a-InZnO (In:Zn = 5:1), O atom (bonded to 3 In at 2.05 to 2.09 Å), defect-free, quenched sample 4; HSE06 on r²SCAN geometries (remark: such values missed their lab check; a learned potential made the glass); C_Q(¹⁷O): 5.31 MHz
a-InGaO (In:Ga = 2:1), O atom (bonded to 2 In and 1 Ga; to 3 In and 1 Ga without the defect; 3.78 Å from the defect) at an O vacancy with one H 4.3 Å away (charge -1; as H on metal; the missing O was bonded to 2 In and 1 Ga; the metals nearest to the vacant site are In at 1.8 Å, In at 2.0 Å, In at 2.2 Å, In at 2.3 Å and In at 3.8 Å); HSE06 on r²SCAN geometries (remark: such values missed their lab check; a learned potential made the glass; it may ionize in a larger cell; metals trap two of the electrons, and in HSE06 such forms are almost never as stable as charge +1); C_Q(¹⁷O): 4.59 MHz
non-crystalline In–Ga–Zn oxide with [In]:[Ga]:[Zn] = 3:1:2, O atom (of a hydroxyl; neighbours Zn at 2.08 Å (which has 5 O), In at 2.16 Å (6 O); H at 0.976 Å; 0.98 Å from the defect) at interstitial H (charge +1; as a hydroxyl; nearest metals In at 2.4 Å, In at 2.4 Å, Ga at 2.4 Å, Zn at 2.6 Å and Zn at 3.2 Å); LAK on r²SCAN geometries (remark: such values missed their lab check; a learned potential made the glass; the sign means little, as η is near 1); C_Q(¹⁷O): -6.14 MHz; EFG asymmetry parameter η: 0.91
a-InZnO (In:Zn = 1:5), O atom (bonded to 4 Zn; 2.72 Å from the defect) at interstitial H (charge -1; as a hydroxyl; nearest metals Zn at 2.4 Å, Zn at 2.4 Å, Zn at 2.4 Å, Zn at 2.6 Å and Zn at 2.7 Å); LAK on r²SCAN geometries (remark: such values missed their lab check; a learned potential made the glass; metals trap two of the electrons, and in HSE06 such forms are almost never as stable as charge +1; includes a lasting rearrangement of the glass); C_Q(¹⁷O): -2.06 MHz
amorphous Ga-Zn oxide (Ga:Zn = 1:2), O atom (bonded to 1 Ga and 3 Zn at 1.84 to 2.14 Å), defect-free, quenched sample 6; HSE06 on r²SCAN geometries (remark: such values missed their lab check; a learned potential made the glass); C_Q(¹⁷O): 2.56 MHz
a-GaZnO (Ga:Zn = 5:1), O atom (bonded to 3 Ga at 1.82 to 2.07 Å), defect-free, quenched sample 4; r2SCAN (remark: such values missed their lab check; a learned potential made the glass); C_Q(¹⁷O): 5.75 MHz; EFG asymmetry parameter η: 0.17
a-InZnO (In:Zn = 1:1), O atom (bonded to 3 In and 1 Zn; 2.89 Å from the defect) at interstitial H (charge -1; as H on metal; nearest metals Zn at 1.6 Å, Zn at 1.6 Å, In at 2.9 Å, In at 2.9 Å and In at 3.2 Å); LAK on r²SCAN geometries (remark: such values missed their lab check; a learned potential made the glass; usually not the lowest form at this charge; includes a lasting rearrangement of the glass); C_Q(¹⁷O): 1.58 MHz
amorphous In-Ga oxide (In:Ga = 1:2), O atom (bonded to 1 In and 2 Ga at 1.82 to 2.12 Å) (the lower in coupling of 2 such), defect-free, quenched sample 6; r2SCAN (remark: such values missed their lab check; a learned potential made the glass); C_Q(¹⁷O): 5.04 MHz; EFG asymmetry parameter η: 0.52